Simulation summary

Formula	Symmetry	Case	Functional	Remark	Result
amorphous InGaZnO4 (a-InGaZnO4)	-	O atom (bonded to 2 In and 2 Ga; 3.65 Å from the defect) at an O vacancy (charge +2; the missing O was bonded to 3 In and 1 Ga; nearest metals In at 2.1 Å, Ga at 2.3 Å, In at 2.5 Å, In at 3.0 Å and Ga at 3.3 Å)	r2SCAN	such values missed their lab check; a learned potential made the glass; includes a lasting rearrangement of the glass; the sign means little, as η is near 1	quadrupole coupling C_Q of ¹⁷O -1.03 MHz; field-gradient asymmetry η 0.95
amorphous Si4O5N2	-	reaction Si-O + H2O → Si-OH + H-O of one molecule with one Si-O bond, at one 1.61 Å bond picked as typical, with the attacked Si bonded to 3 O and 1 N, and the leaving O to 2 Si at an angle of 149° to the bond, before the molecule comes	r²SCAN+rVV10	a learned potential made the glass	Bader charge of the attacked Si 3.23 e; Bader charge of the leaving O -1.64 e
α-quartz silicon(IV) oxide	-	Si-site Pd, μ_tot(q = +1) = 1 μB, μ_tot(q = 0) = 2 μB	HISS	the spin is unsure; a lower state was found	mass-weighted displacement ΔQ between the charge states (+1/0) 2.82 amu^½ Å; largest displacement of an atom between the charge states (+1/0) 0.22 Å
hydroxylated α-Al2O3(0001), with 15.3 bridging OH per nm²	-	reaction O-AlMe(OiPr)* → O-AlHMe* + Me2C=O (β-hydride elimination; following O-H* + AlMe2(OiPr) → O-AlMe(OiPr)* + CH4; the grafted Al is bonded to one O and one OH of the surface), 1.37 nm² cell	transition-state theory on RPBE//r²SCAN+rVV10	not checked against measurements; a lower path may exist; the products lie above the transition state	log10 of the rate constant of crossing the barrier in s⁻¹ (100 °C) -15.8; log10 of the rate constant of crossing the barrier in s⁻¹ (200 °C) -9.6; log10 of the rate constant of crossing the barrier in s⁻¹ (300 °C) -5.5; log10 of the rate constant of crossing the barrier in s⁻¹ (400 °C) -2.7
amorphous multicomponent oxide with In, Ga and Zn cations in a mole ratio of 2:1:1	-	O atom (bonded to 4 In at 2.10 to 2.26 Å), no defects, quench #5	HSE06 on r²SCAN geometries	such values missed their lab check; a learned potential made the glass; the sign means little, as η is near 1	quadrupole coupling C_Q of ¹⁷O 1.97 MHz
gas-phase electron-impact dissociative ionization SnH2(NH3) + e⁻ → SnH2⁺ (weakly bound complex) + NH3 + 2e⁻	-	-	r²SCAN-D4//ωB97X-D3(BJ)	not checked against measurements	thermochemical threshold energy at 0 K 8.70 eV
gas-phase reaction Si(OCH3)3(CH2CH2CH3) + Si(O)(OSiH3)3 → Si(OCH3)3(CH2CH2CH2) + Si(OH)(OSiH3)3	-	second reactant: a molecular model of a non-bridging oxygen, which is an Si-O radical; surface modeled: silica	ωB97X-D3(BJ)	-	C-H distance (reacting bond in the first reactant) 1.10 Å; C-H Mayer bond order (reacting bond in the first reactant) 0.97; Hirshfeld charge on the C at the reaction site in the first reactant -0.12 e
hexagonal gallium mononitride	-	vacant Ga site neighboring Ga-site Si, charge +1, spin 3/2, about C1 symmetry, nucleus: Ga with 4 N at 1.92 to 1.98 Å, 4.75 Å from the atom with the most spin	DD-PBE0 on HSE06 geometries	a state with opposed spins is lower; the ground state is unsure	quadrupole coupling eQVzz/h of ⁶⁹Ga -15.3 MHz; net spin on the atom (in its Voronoi cell) -0.006 electrons
gas-phase ion-pair formation e⁻ + YH(vinyl)2 → YH(vinyl)⁺ + C2H3⁻ + e⁻	-	-	ωB97M-V//ωB97X-D3(BJ)	not checked against measurements	thermochemical threshold energy at 0 K 8.56 eV
amorphous oxide of In and Ga in the atomic ratio 1:2	-	Ga atom (bonded to 4 O at 1.85 to 1.86 Å), no defects, quench #1	LAK on r²SCAN geometries	such values missed their lab check; a learned potential made the glass; the sign means little, as η is near 1	quadrupole coupling C_Q of ⁷¹Ga -13.6 MHz
oxygen interstitial (O_i) in amorphous In-Zn oxide with In:Zn = 1:5	-	at a site where it rests at charge 0 as a peroxide ion, with O bonded to Zn at 1.96 Å, Zn at 2.01 Å, Zn at 2.17 Å, and O bonded to Zn at 2.05 Å, In at 2.20 Å	r2SCAN	a learned potential made the glass; not checked against measurements, and a related check on crystals missed; one site in one model	transition level above valence band (0/-2) 0.35 eV
hydrogen at a Σ7 (321)[-111] symmetrical tilt grain boundary in face-centered cubic rhodium	-	interstitial dopant, areal concentration 1.23×10¹⁸ m⁻²	LAK + Landauer transport	the same calculation in r2SCAN missed its lab check on pure metals' clean boundaries; may not be converged	specific resistance added to the clean boundary's -0.003 fΩ m²; specific resistance 0.492 fΩ m²; mean electron reflection probability 53.4 %; Landauer conductance per area 1.085 ×10¹⁵ S/m²
Ag/1H-MoS2 free-standing monolayer with one S2 double vacancy, both S atoms of a column removed (one Ag atom)	-	-	r²SCAN+rVV10	not checked against measurements	barrier to pass through the sheet from where it lands 4.27 eV
amorphous multicomponent oxide with In, Ga and Zn cations in a mole ratio of 1:1:4	-	O atom (bonded to 4 Zn; 3.41 Å from the defect) at an O vacancy (charge 0; the missing O was bonded to 4 Zn; nearest metals Zn at 1.5 Å, Zn at 1.8 Å, Zn at 1.9 Å, Zn at 2.8 Å and Zn at 3.3 Å)	r2SCAN	not checked against measurements; a learned potential made the glass; with the core hole its sign may differ	initial-state O 1s binding-energy shift (relative to its element's mean in the defect-free film) -0.06 eV; initial-state O 1s binding-energy shift (relative to the same atom without the defect) 0.24 eV
gaseous BiPh3	-	name: triphenylbismuth	B2GP-PLYP-D3(BJ)//ωB97X-D3(BJ)	not checked against measurements	vertical ionization energy 7.94 eV; adiabatic ionization energy 7.58 eV
gaseous [CuCl]2	-	name: copper monochloride dimer	r²SCAN-D4//ωB97X-D3(BJ)	not checked against measurements	adiabatic ionization energy 8.32 eV; vertical electron affinity 1.07 eV; adiabatic electron affinity (the anion is rearranged) 2.00 eV; anion vertical detachment energy (the anion is rearranged) 2.52 eV
theta-tantalum(III) nitride	-	vacant N site neighboring N-site O, most stable configuration on the diffusion path	PBEsol	a rival form or path lies close; not checked against measurements	lowest principal value of the elastic dipole (positive if it expands the crystal) -1.5 eV; middle principal value of the elastic dipole (positive if it expands the crystal) -1.5 eV; highest principal value of the elastic dipole (positive if it expands the crystal) 3.4 eV
bare Cu(111)	-	reaction Hf(NO3)4 → HfN4O12* (with its ring open) at a full inhibitor layer of acetic acid (bound by AcOH → C2H3O2* + ½ H2; 6.7 per nm²), less one molecule per cell,, 1.48 nm² cell	rev-vdW-DF2//r²SCAN+rVV10	not checked against measurements; the inhibitors move aside, over an unknown barrier	reaction energy (from the separated reactants to the adsorbed products) -1.23 eV
amorphous Si40O40N18C10H14 cell representing SiOCN with 11 at.% H	-	reaction Si-O + HF → Si-F + H-O of one molecule with one Si-O bond, at the product geometry following scission of a representative 1.62 Å bond in a 120° Si–O–Si linkage, attacked Si originally attached to 3 O and 1 N, leaving-group O to 2 Si	r²SCAN+rVV10	the glass is a bond-switching model; the attacked bond doesn't fully break	Bader charge of the attacked Si 3.24 e; Bader charge of the leaving O -1.53 e; Bader charge of the molecule's F -0.86 e; Bader charge of the transferred H 0.68 e
cyclo[CH(SiCl2)CHCHCHCH]* → cyclo[CH(SiCl)CHCHCHCH]* + Cl* on Co/Si-terminated CoSi2(110)	-	-	rev-vdW-DF2	this method missed its lab check	activation barrier from the adsorbed reactant 0.36 eV
Sr⁺ production from gas-phase SrI⁺ by loss of atomic iodine	-	-	ωB97M-V//ωB97X-D3(BJ)	not checked against measurements	dissociation energy at 0 K 2.93 eV
amorphous multicomponent oxide with In, Ga and Zn cations in a mole ratio of 3:2:1	-	H atom (neighbours Ga at 1.56 Å (which has 4 O); nearest O at 2.43 and 2.60 Å) at interstitial H (charge -1; as H on metal; nearest metals Ga at 1.6 Å, In at 2.5 Å, In at 2.7 Å, Ga at 3.2 Å and Ga at 3.3 Å)	r2SCAN	such values missed their lab check, which had only other elements; a learned potential made the glass; usually not the lowest form at this charge; includes a lasting rearrangement of the glass	quadrupole coupling C_Q of ²H 0.081 MHz; field-gradient asymmetry η 0.10
amorphous HfO2 surface with an OH density of 6.7 nm⁻²	-	reaction C3H7O* → C3H6 + O* + H* at a full inhibitor layer of isopropanol (bound by iPrOH + OH* → C3H7O* + H2O; 5.0 per nm²), 1.19 nm² supercell	HSE06-D3(BJ)//r²SCAN+rVV10	r2SCAN+rVV10 missed its lab check on layers' densities and losses; a lower path may exist; one patch of a glass that a learned potential made	activation barrier 2.12 eV
cubic In1 Li2 Rh1	F-43m	r²SCAN geometry	HSE06 + Boltzmann transport with a constant relaxation time	the same calculation in r2SCAN missed its lab check on Hall coefficients for a constant mean free path; the mean Hall coefficient's sign depends on the scattering that is assumed	ordinary weak-field Hall coefficient at 295 K (negative if electron-like) 0.426 ×10⁻¹⁰ m³/C
W(110) surface reaction step Al(CH3)3Cl(s) + WCl4(s) → Al(CH3)2Cl(s) + W(CH3)Cl4(s), with (s) denoting an adsorbed surface species	-	-	harmonic transition-state theory on RPBE//rev-vdW-DF2	the barrier may be far too high, as the path may not begin at the reactant's lowest pose; the path may not begin at the reactant's pose; only an estimate, as no saddle converged	log10 of the backward rate constant in s⁻¹ (300 °C, per site at unit coverages) 0.6
cyclo[CH2CH2CH2CHCH]* → cyclo[CH2CH2CHCHCH]* + H* on Al/Ir-terminated IrAl(110)	-	-	optB88-vdW//rev-vdW-DF2	the same calculation in rev-vdW-DF2 missed its lab check	activation barrier from the adsorbed reactant 0.92 eV; energy of the transition state relative to the gas-phase reactant -0.40 eV
Al(CH3CH(CH2)CH3)3Br on Al-terminated γ-TiAl(110)	-	-	rev-vdW-DF2	this method missed its lab check	formation energy (against Al(s), HBr(g), CH4(g) and H2(g)) 5.14 eV
bare Pnma-NiSi(010) (b < a, c)	-	reaction HfCl4 → HfCl3* + Cl* (with further changes of bonds), 1.13 nm² supercell, gas pressure 10 Pa	transition-state theory on rev-vdW-DF2//r²SCAN+rVV10	this method missed its lab check on sticking probabilities; includes a rearrangement of the surface; other bonds change too; the product can fall back, so it assumes a further step that takes 1 s; the product is barely a minimum; the slab has a lower form	log10 of the net rate per site in s⁻¹, ignoring competing reactions (150 °C) -3.4; log10 of the net rate per site in s⁻¹, ignoring competing reactions (250 °C) -2.6; log10 of the net rate per site in s⁻¹, ignoring competing reactions (350 °C) -3.3; log10 of the net rate per site in s⁻¹, ignoring competing reactions (450 °C) -4.6
trigonal iridium ditelluride	P-3m1	r²SCAN geometry	r2SCAN	without dispersion, so weakly bound layers or chains may lie too far apart	ballistic conductance per area (across the (0001) plane) 0.430 ×10¹⁵ S/m²; ballistic conductance per area (across the (10-10) plane) 0.602 ×10¹⁵ S/m²; ballistic conductance per area (across the (11-20) plane) 0.598 ×10¹⁵ S/m²; ballistic conductance per area (across the (10-11) plane) 0.556 ×10¹⁵ S/m²
surface formed by adsorbing HCl on bare rutile SnO2(110) at an areal density of 3.1 nm⁻²	-	reaction HCl(g) → HCl(surface, split or whole), 1.29 nm² surface cell	RPBE//r²SCAN+rVV10	not checked against measurements; sensitive to the slab's thickness	mean reaction energy (from zero up to this coverage) -1.40 eV; mean reaction energy (from 2.3 per nm² up to this coverage) -1.01 eV
bare TiN(100)	-	(1-ethyl-1,4-cyclohexadiene)(ethylbenzene)ruthenium adsorbed, 1.16 nm² cell, gas at 10 Pa	transition-state theory on r²SCAN+rVV10	not checked against measurements; a lower, reacted state exists; crowded by its periodic images	log10 of the equilibrium fractional coverage by the intact molecule, ignoring reactions (250 °C) -2.8
monoclinic hafnium zirconate	Pc	H interstitial neighboring a H interstitial, polar orthorhombic phase, Hf and Zr in alternate (001) planes, charge -1, spin 1/2, about C1 symmetry, nucleus: Zr with 1 H at 2.10 Å and 7 O at 2.10 to 2.37 Å, with the most spin	r²SCAN on HSE06 geometries	not checked against measurements; this charge is never the stable one	quadrupole coupling eQVzz/h of ⁹¹Zr 29.5 MHz